Calculated properties

Si, interstitial Zn atom (Zn_i), charge +1, spin 1/2, about Td symmetry, nucleus: Si with 4 Si at 2.35 to 2.36 Å, 4.72 Å from the atom with the most spin, mean of 4 alike by DD-PBE0 on HSE06 geometries (remark: probably depends on the cell's size) -> N↑ − N↓ in the atom's Voronoi cell 0.002 electrons
4H-CSi, Ni-for-Si substitution (Ni_Si), 4H polytype, charge -2, spin 1, on the hexagonal site of Si, about C3v symmetry, nucleus: Si with 4 C at 1.82 to 1.91 Å, 3.1 Å from the atom with the most spin, mean of 3 alike by PBEsol on HSE06 geometries -> N↑ − N↓ in the atom's Voronoi cell 0.003 electrons
monoclinic O2Zr, pair made of an interstitial H atom and an interstitial H atom (H_i–H_i), charge -1, spin 1/2, about C1 symmetry, nucleus: Zr with 7 O at 2.11 to 2.29 Å and 1 H at 2.40 Å, with the most spin by hybrid DFT (HSE06) (remark: this charge is never the stable one) -> N↑ − N↓ in the atom's Voronoi cell 0.398 electrons, local s-channel spin population (PAW-sphere projection) 0.032 electrons, p contribution to the site's PAW-sphere spin magnetisation -0.001 electrons, d-projected spin magnetization within the atom's PAW sphere 0.297 electrons, f-orbital spin population in the atom's PAW sphere 0.001 electrons
monoclinic HfO2 [P21/c], La-for-Hf substitution (La_Hf), charge +1, spin 1, about C1 symmetry, nucleus: La with 7 O at 2.31 to 2.42 Å, part of the defect, 2.34 Å from the atom with the most spin by DD-PBE0 on HSE06 geometries (remark: a lower, rearranged state exists) -> N↑ − N↓ in the atom's Voronoi cell 0.039 electrons
tetragonal O4SiZr [I41/amd], Zr monovacancy (V_Zr), charge -3, spin 1/2, about Cs symmetry, nucleus: Si with 4 O at 1.60 to 1.69 Å, 1.69 Å from the atom with the most spin by DD-PBE0 on HSE06 geometries (remark: this charge is never the stable one; the state is in doubt) -> N↑ − N↓ in the atom's Voronoi cell -0.004 electrons
low quartz (O2Si), interstitial Cu atom (Cu_i), charge 0, spin 1/2, about C2 symmetry, nucleus: Cu with 2 O at 2.15 to 2.16 Å and 1 Si at 2.33 Å, part of the defect and with the most spin by r2SCAN on HSE06 geometries (remark: this charge is never the stable one) -> N↑ − N↓ in the atom's Voronoi cell 0.354 electrons
beta-N4Si3 [P63/m], N antisite on the Si site (N_Si), charge +2, spin 1/2, about Cs symmetry, nucleus: Si with 4 N at 1.73 to 1.75 Å, 3.35 Å from the atom with the most spin, mean of 2 alike by DD-PBE0 on HSE06 geometries -> N↑ − N↓ in the atom's Voronoi cell 0.000 electrons
alpha-Al2O3 [R-3c], pair made of a F-for-O substitution and an O monovacancy (F_O–V_O), charge 0, spin 1/2, about C1 symmetry, nucleus: Al with 4 O at 1.84 to 1.97 Å and 1 F at 2.07 Å, 2.62 Å from the atom with the most spin by r2SCAN on HSE06 geometries -> N↑ − N↓ in the atom's Voronoi cell 0.233 electrons
tetragonal HfO4Si [I41/amd], hafnium–oxygen divacancy (V_Hf–V_O), charge -3, spin 1/2, about Cs symmetry, nucleus: Hf with 7 O at 1.97 to 2.28 Å, 3.11 Å from the atom with the most spin by DD-PBE0 on HSE06 geometries -> N↑ − N↓ in the atom's Voronoi cell 0.042 electrons
monoclinic GaInO4Zn [P2/m], interstitial N atom (N_i), Ga and Zn ordered in rows, charge +2, spin 1/2, about Cs symmetry, nucleus: In with 6 O at 2.11 to 2.23 Å, 4.46 Å from the atom with the most spin, mean of 2 alike by hybrid DFT (HSE06) -> N↑ − N↓ in the atom's Voronoi cell 0.000 electrons
orthorhombic N2OSi2 [Cmc21], pair made of a B-for-Si substitution and an interstitial H atom (B_Si–H_i), charge -1, spin 1/2, about C1 symmetry, nucleus: Si with 1 O at 1.64 Å and 3 N at 1.71 to 1.74 Å, 2.82 Å from the atom with the most spin by hybrid DFT (HSE06) (remark: this charge is never the stable one) -> N↑ − N↓ in the atom's Voronoi cell -0.001 electrons, p contribution to the site's PAW-sphere spin magnetisation -0.001 electrons
GaN, As-for-N substitution (As_N), charge +1, spin 1/2, about C1 symmetry, nucleus: Ga with 4 N at 1.96 to 1.97 Å, 3.27 Å from the atom with the most spin by hybrid DFT (HSE06) -> N↑ − N↓ in the atom's Voronoi cell -0.001 electrons, local s-channel spin population (PAW-sphere projection) -0.001 electrons, p contribution to the site's PAW-sphere spin magnetisation 0.001 electrons, d-projected spin magnetization within the atom's PAW sphere 0.001 electrons